DFT results

At the r2SCAN+rVV10 level, the reaction NH3(g) + CH3* → NH2* + CH4(g) (exchange with a surface group; the molecule's H atom bonds to the surface group's C atom, and the rest of the molecule stays on the surface) at a surface Ga atom on otherwise hydrogen-covered GaN (0001) face with a single In atom incorporated at the closest equivalent outermost-layer site not directly bonded to the reaction center (H adatoms at 0.75 per surface atom, one of them on an adjacent Ga, 1.05 nm² cell) shows a d(H–C) at the TS (bond formed) of 1.26 Å, a TS bond length of the N–H bond that is cleaved of 1.55 Å, a TS bond length of the Ga–C bond that is cleaved of 2.25 Å and a lower bound on the size of the imaginary frequency along the reaction coordinate at the TS of 822 1/cm.
According to RPBE//rev-vdW-DF2, adsorbed H<sub>2</sub> on Mo(321) with preadsorbed SiCl at 5.4 per nm² (supercell area of 1.11 nm²) (remark: the same calculation in rev-vdW-DF2 missed its lab check on clean surfaces; an adsorbed state may be short-lived; it may split as it lands; the layer is metastable) has an adsorption energy (negative values indicate binding) of -0.11 eV and a shift in adsorption energy vs. the clean surface (positive if weaker) of 0.16 eV.
According to HSE06 on r2SCAN geometries, a Ga atom (bonded to 4 O; to 5 O without the defect; 3.67 Å from the defect) at interstitial H (charge +1; as a hydroxyl; nearest metals Zn at 2.4 Å, Zn at 2.4 Å, Zn at 2.5 Å, Ga at 2.6 Å and Ga at 2.7 Å) in amorphous gallium zinc oxide with an atomic Ga:Zn ratio of 1:1 (remark: such values missed their lab check; a learned potential made the glass; includes a lasting rearrangement of the glass) has a C_Q(⁷¹Ga) of 11.6 MHz.
According to HISS, a Si dangling bond back-bonded to three O atoms near the interface of SiO<sub>2</sub> on Si<sub>0.5</sub>Ge<sub>0.5</sub>(001) strained to Si (3.6 Å into the amorphous SiO2 from interface 2, total charge 0, reaction: Si• + H2 → Si-H + H) (remark: one path at one site in one model; the same calculation in HSE06 missed its lab check) has an E<sub>IS</sub> relative to neutral DB + H<sub>2</sub>(g) of 0.01 eV, a transition-state energy relative to the isolated neutral dangling bond and gas-phase H<sub>2</sub> of 0.48 eV, a final-state energy on the reaction path, measured from the unreacted neutral dangling bond and isolated H<sub>2</sub> of 0.24 eV and a reaction energy at infinite separation of reactants and products of 0.22 eV.
According to r2SCAN+rVV10, an isolated slab with 6 metal-atom layers built from bulk P21/c ZrO<sub>2</sub> in the (010) orientation (1 H<sub>2</sub>O adsorbed on each surface per 27 Å² cell) (remark: not checked against measurements; sensitive to the arrangement of H) has a separation of cation layers 1 and 2 (layer 1 at the face with the higher vacuum level) of 2.613 Å, a separation of cation layers 2 and 3 (layer 1 at the face with the higher vacuum level) of 2.625 Å, a separation of cation layers 3 and 4 (layer 1 at the face with the higher vacuum level) of 2.612 Å, a separation of cation layers 4 and 5 (layer 1 at the face with the higher vacuum level) of 2.623 Å and a separation of cation layers 5 and 6 (layer 1 at the face with the higher vacuum level) of 2.617 Å.
According to LAK, TiP-type HfAs (P6<sub>3</sub>/mmc, No. 194) (r2SCAN-relaxed structure) has a ρλ along the a axis at constant λ of 23.7 ×10⁻¹⁶ Ω m², a ρλ along the c axis at constant λ of 41.3 ×10⁻¹⁶ Ω m² and a ρλ product (constant mean free path, from the direction-averaged conductivity) of 27.6 ×10⁻¹⁶ Ω m².
According to r2SCAN+rVV10, an Si2=N• dangling bond near the Si<sub>3</sub>N<sub>4</sub>/polar Al<sub>0.25</sub>Ga<sub>0.75</sub>N interfaces (1.8 Å into the amorphous Si3N4 from interface 2, the N face, (000-1), of Al0.25Ga0.75N against Si3N4, total charge 0, reaction: among the atoms of N• + H2, a step that breaks N-H and N-H and forms N-Si, N-H and Si-H) (remark: one path at one site in one model; a more direct path may be much lower; not checked against measurements) has a transition-state energy relative to the isolated neutral dangling bond and gas-phase H<sub>2</sub> of 0.00 eV.
According to RPBE//rev-vdW-DF2, the reaction CH3O* → HCHO* + H* on Al-terminated γ-TiAl(110) (remark: not checked against measurements) has a reaction energy E<sub>rxn</sub>, non-interacting separate adsorbates of 0.26 eV.
At the PBE0-D3(BJ)//ωB97X-D3(BJ) level, the splitting of a free CHF<sub>2</sub>CF<sub>2</sub>CH<sub>2</sub>F molecule into neutral CHF<sub>2</sub>CFCH<sub>2</sub>F and F fragments (parent molecule: 1,1,2,2,3-pentafluoropropane) (remark: not checked against measurements) shows a BDE(0 K) of 4.84 eV.
At the LAK ΔSCF on r2SCAN geometries level, a Ga atom (with a share of the trapped electrons; neighbours O at 1.87, 1.87 and 1.96 Å; nearest metal Ga at 2.50 Å; 1.51 Å from the defect) at an O vacancy (charge 0; the missing O was bonded to 3 Ga; nearest metals Ga at 1.5 Å, Ga at 1.7 Å, Ga at 2.5 Å, In at 3.0 Å and Ga at 3.3 Å) in amorphous In-Ga oxide (In:Ga = 1:1) (remark: not checked against measurements; a learned potential made the glass) shows a gallium 2p core-level binding energy minus its mean value in the film without defects of -0.51 eV.
At the DFT-HSE06 level, a Zr-for-Si substitution in β-Si<sub>3</sub>N<sub>4</sub> (charge -1, spin 1/2, about Cs symmetry, nucleus: Si with 4 N at 1.66 to 1.77 Å, 2.94 Å from the atom with the most spin) (remark: the isotropic part lacks core polarization) shows an isotropic HFCC of ²⁹Si of -24.2 MHz and a silicon-29 dipolar hyperfine coupling constant (A∥ − A<sub>iso</sub>)/2 of -0.80 MHz.
According to r2SCAN+rVV10, Ba-doped antipolar orthorhombic Pbca ZrO<sub>2</sub> with 3.12% Ba on the cation sites and 1.56% charge-compensating O vacancies on the O sites (lattice-matched to the polar phase's (001) plane under 0% biaxial strain, own minimum-energy orientation, cation disorder from a single Zr<sub>31</sub>BaO<sub>63</sub> SQS) has an average AIM (Bader) charge of Ba of 1.54 e, an average AIM (Bader) charge of Zr of 2.69 e and an average AIM (Bader) charge of O of -1.34 e.
According to transition-state theory on r2SCAN+rVV10, the reaction HfCl4 → HfCl3* + Cl* at a full inhibitor layer of 3-hexyne (bound by hexyne → C6H9* + ½ H2; 3.2 per nm²) on bare Ru(0001) (1.57 nm² cell, gas at 10 Pa) (remark: not checked against measurements; an unconfirmed saddle; with estimated vibrations) has an Arrhenius activation energy E<sub>a</sub> with the adsorbed state as initial state, T = 250 °C of 0.96 eV, a base-10 logarithm of the Arrhenius A factor for reaction from the adsorbed precursor state in s⁻¹ at 250 °C of 12.0, a log10[k(250 °C)/s⁻¹] for the adsorbed precursor state reacting of 2.8, a log10 k<sub>r</sub> (reverse reaction, k<sub>r</sub> in s⁻¹) at 250 °C of 9.7 and a log₁₀ of the forward reaction rate per surface site (s⁻¹) at 250 °C, back reaction ignored of -6.0.
At the HISS level, As on Si's site next to a vacancy of O in α-quartz SiO2 (P3221) (net spin 1 μB at charge +2 and 0 μB at charge +1, in a metastable form at charge +2) (remark: such values missed their lab check) shows a PL FWHM (0 K, electron capture, initial charge +2) of 0.71 eV.
At the scalar-relativistic PBE0 level, the argon–germanium neutral-atom pair in isolation (lowest state found, referenced to the free atoms) (remark: not checked against measurements) shows a pair potential V(r) at r = 1.1 Å of 67.44 eV, a pair potential V(r) at r = 1.2 Å of 45.23 eV, a pair potential V(r) at r = 1.3 Å of 30.24 eV, a pair potential V(r) at r = 1.4 Å of 20.23 eV, a pair potential V(r) at r = 1.5 Å of 13.57 eV and a pair potential V(r) at r = 1.6 Å of 9.136 eV.
According to transition-state theory on HSE06-D3(BJ)//r2SCAN+rVV10, tetrakis(dimethylamido)hafnium adsorbed on a full inhibitor layer of ethanol (bound by EtOH + OH* → C2H5O* + H2O; 4.7 per nm²) on amorphous Ta<sub>2</sub>O<sub>5</sub> surface bearing 4.7 OH groups per nm² (surface cell area 1.27 nm²) (remark: not checked against measurements; one patch of a glass that a learned potential made; the slab has a lower form; with estimated vibrations) has a log10 of the molecular desorption rate constant in s⁻¹ at 150 °C of 11.7.
According to LAK on r2SCAN geometries, interstitial H (charge 0; as H on metal; nearest metals Zn at 1.8 Å, Zn at 2.7 Å, Ga at 3.0 Å, Ga at 3.3 Å and Ga at 3.3 Å) in non-crystalline InGaZnO<sub>4</sub> (remark: not checked against measurements; a learned potential made the glass; this form is never the stable one in HSE06) has a standard deviation of the full EPR spectrum due to In, Ga and H hyperfine splittings of 19.8 mT, an rms width of the whole ESR spectrum from In, Ga and H hyperfine coupling with the dominant nucleus omitted of 1.8 mT and a fractional spin participation ratio in a supercell of approximately 170 atoms of 0.026.
According to DFT-HSE06, one added water molecule (whole or as two hydroxyls) in amorphous In-Zn oxide (In:Zn = 1:1) (Fermi level at the conduction band minimum, against water vapour) (remark: a learned potential made the glass; not checked against measurements, and a related check on crystals missed; without dispersion) has a standard deviation over sites beside voids of the formation energy (charge 0, as two hydroxyls) of 0.33 eV and a standard deviation over sites beside voids of the formation energy (charge 0, as a whole molecule) of 0.33 eV.
According to DFT-HSE06, Sc/Ta co-substituted Pca2₁ Hf<sub>0.5</sub>Zr<sub>0.5</sub>O<sub>2</sub> (Sc on 6.25% of cation sites, Ta on 6.25% of cation sites) (cell and ions relaxed to zero stress, single Hf<sub>14</sub>Zr<sub>14</sub>Sc<sub>2</sub>Ta<sub>2</sub>O<sub>64</sub> SQS cell, single-domain state, 1 along the long axis, 3 along P measured from the fluorite phase) (remark: not checked against measurements) has an elastic modulus C44 of 93 GPa, an elastic modulus C55 of 85 GPa and an elastic modulus C66 of 127 GPa.
According to DFT-HSE06, a N-site vacancy in aluminum nitride AlN (N↑ − N↓ equivalent to 0 μB at q = -1 and 1 μB at q = -2) (remark: the spin is unsure; a lower electronic state was found; the carrier changes its orbital on the way; such barriers missed their lab check, and real ones can be far lower) has a classical barrier for electron capture at charge state -1 (configuration-coordinate diagram) of 0.18 eV and a Marcus-theory energy barrier to electron capture, initial charge -1 of 0.14 eV.
At the RPBE level, Ag self-diffusion in the Σ5 (310)[001] symmetric tilt GB of fcc Ag (remark: the same calculation in r2SCAN missed its lab check) shows a V_Ag migration barrier along [001] of 0.28 eV, a V_Ag migration barrier along [1-30] of 0.37 eV, an activation energy for Ag self-interstitial migration along [001] of 0.16 eV and an activation energy for Ag self-interstitial migration along [1-30] of 0.35 eV.
At the r2SCAN+rVV10 level, monoclinic (P21/c) ZrO2 with Ti on 6.25% of the cation sites (clamped to the polar phase's (001) plane at -1% biaxial strain, in its own lowest orientation, one quasi-random Zr30Ti2O64 cell) (remark: not checked against measurements) shows a one third of the trace of the static dielectric tensor at fixed strain of 20.6, a static ε^S<sub>33</sub> in the film frame, long axis along the normal and twofold axis in the plane of 16.9, a tr(ε<sub>∞</sub>)/3 of 5.03, a lowest principal clamped static permittivity ε^S of 16.4, an intermediate principal static dielectric constant at constant strain of 22.2 and a largest eigenvalue of the static dielectric tensor at fixed strain of 23.1.
According to RPBE on rescaled rev-vdW-DF2 geometries, Zn in place of one Ni atom 0.5 Å below the Ni/Si-terminated NiSi(111) surface (axes b < a < c) (remark: the same calculation in rev-vdW-DF2 missed its lab check on pure metals) has a reaction energy for substituting Zn for Ni, consuming solid Zn and forming ferromagnetic solid Ni of 0.66 eV and a segregation energy E<sub>seg</sub> with respect to the same type of site at a depth of 4.0 Å (negative if this site is favoured) of -1.33 eV.
At the r2SCAN+rVV10//rev-vdW-DF2 level, Co(0001) with adsorbed N<sub>2</sub>O (remark: the same calculation in rev-vdW-DF2 missed its lab check on binding energies; some starts fell apart, so it may be short-lived) shows a ΔG of adsorption at 200 °C and a pressure of 10 Pa, harmonic adsorbate model of 0.22 eV, a ΔG of adsorption at 300 °C and a pressure of 10 Pa, harmonic adsorbate model of 0.47 eV and a ΔG of adsorption at 400 °C and a pressure of 10 Pa, harmonic adsorbate model of 0.71 eV.